Calculated properties

bare C54-TiSi2(001), C atom (bonded to O and Co, and to Si and Ti of the surface) of intact adsorbed CoCp(CO)2, coverage 0.64 per nm² by r2SCAN+rVV10 (remark: the thin slab distorts; the surface is metastable, as it has a lower form; at best metastable, as a reacted form is lower; a bond of the surface opens) => bond length C-O 1.25 Å, bond length C-Co 1.81 Å, bond length C-Si (to the surface) 2.17 Å, bond length C-Ti (to the surface) 2.18 Å, height above the adsorbate-free surface's top heavy atom 1.6 Å
adsorbate-free Co(0001), C atom (in C5MoO5; bonded to O and Mo, and to 3 Co of the surface; one of 2 alike) of reacted Mo(CO)6 (split into C5MoO5 (on Co) and CO (on Co)), θ = 1.19 nm⁻² by r2SCAN+rVV10 (remark: other products may be lower) => bond length C-O 1.23 Å, bond length C-Mo 2.44 Å, shortest bond length C-Co (to the surface) 1.87 Å, longest bond length C-Co (to the surface) 2.11 Å, height above the adsorbate-free surface's top heavy atom 1.5 Å
dried non-crystalline SiO2 with strained, surface-exposed Si and free OH at an areal density of 1.4 nm⁻², C atom (bonded to O and 2 C) of intact adsorbed acetone, θ = 0.69 nm⁻² by r2SCAN+rVV10 (remark: one small patch, and a learned potential made the glass; the surface is metastable, as it has a lower form; at best metastable, as a reacted form is lower) => bond length C-O 1.25 Å, shortest bond length C-C 1.47 Å, longest bond length C-C 1.48 Å, height above the adsorbate-free surface's top heavy atom 0.9 Å
monoclinic HfO2 in P21/c, defect pair of substitutional C on the O site and substitutional Si on the Hf site, charge state +3, 3-fold coordinated O site, C1 symmetry by PBEsol at r2SCAN's lattice => bond length C-O (the shortest at the defect) 1.331 Å, mean distance from Si to 2 O neighbours (for the defect's Si) 1.747 Å
Ir(111), with a quarter layer of O in fcc hollows (2×2), C atom (in C10H10Co2O4; bonded to O and 2 Co, and to Ir of the surface) of reacted dicobalt hexacarbonyl tert-butylacetylene (split into C10H10Co2O4 (on Ir), CO (on Ir and O) and CO2 (with O from the slab, with no bond to the surface)), coverage 0.98 per nm² by r2SCAN+rVV10 (remark: other products may be lower) => bond length C-O 1.18 Å, shortest bond length C-Co 1.94 Å, longest bond length C-Co 2.00 Å, bond length C-Ir (to the surface) 2.11 Å, height above the adsorbate-free surface's top heavy atom 1.0 Å
a-InGaZnO4 functionalized with OH at 6.9 groups/nm², C atom (in C5HF6O2; bonded to O and 2 C; one of 2 alike) of reacted hexafluoroacetylacetone (enol) (split into C5HF6O2 (on Ga) and H (on O)), θ = 0.86 nm⁻² by r2SCAN+rVV10 (remark: one small patch, and a learned potential made the glass; the surface is metastable, as it has a lower form; other products may be lower) => bond length C-O 1.28 Å, shortest bond length C-C 1.38 Å, longest bond length C-C 1.53 Å, height above the adsorbate-free surface's top heavy atom 1.5 Å
alpha-Al2O3, defect pair of substitutional C on the Al site and substitutional Ca on the Al site, charge state -2, C1 symmetry by HSE06 at r2SCAN's lattice => bond length C-O (the shortest at the defect) 1.300 Å
Si(100)-(2×1):F with F–Si–Si–F dimers, C atom (in C7H5CoO2; bonded to O and Co, and to Si of the surface) of reacted CoCp(CO)2 (inserted into a surface Si-Si bond), θ = 0.85 nm⁻² by r2SCAN+rVV10 (remark: other products may be lower) => bond length C-O 1.38 Å, bond length C-Co 1.76 Å, bond length C-Si (to the surface) 1.87 Å, height above the adsorbate-free surface's top heavy atom -0.1 Å
(2×2)-O_hcp/Ru(0001) at θ_O = 0.25, C atom (in CO; bonded to O, and to Ru of the surface) of reacted COS (split into CO (on Ru) and S (on Ru)), θ = 0.99 nm⁻² by r2SCAN+rVV10 (remark: other products may be lower) => bond length C-O 1.15 Å, bond length C-Ru (to the surface) 1.89 Å, height above the adsorbate-free surface's top heavy atom 0.8 Å
adsorbate-free Mo(110), C atom (in C5MoO5; bonded to O and Mo, and to 3 Mo of the surface; one of 3 alike) of the adsorbed product of the step Mo(CO)6 → Mo(CO)5* + CO*, θ = 0.89 nm⁻² by r2SCAN+rVV10 (remark: the product may have lower forms) => bond length C-O 1.28 Å, bond length C-Mo 2.12 Å, shortest bond length C-Mo (to the surface) 2.25 Å, longest bond length C-Mo (to the surface) 2.35 Å, height above the adsorbate-free surface's top heavy atom 1.6 Å
adsorbate-free Cu(111), C atom (bonded to O and Ru) of intact adsorbed tricarbonyl(1,3-cyclohexadiene)ruthenium, θ = 1.14 nm⁻² by r2SCAN+rVV10 (remark: at best metastable, as a reacted form is lower) => bond length C-O 1.15 Å, bond length C-Ru 1.87 Å, height above the adsorbate-free surface's top heavy atom 2.9 Å
bare CoSi2(111), ending in a Si-Co-Si trilayer, C atom (bonded to O and 2 C, and to Si of the surface) of intact adsorbed hexafluoroacetylacetone (enol), coverage 0.91 per nm² by r2SCAN+rVV10 => bond length C-O 1.40 Å, shortest bond length C-C 1.49 Å, longest bond length C-C 1.52 Å, bond length C-Si (to the surface) 1.95 Å, height above the adsorbate-free surface's top heavy atom 1.8 Å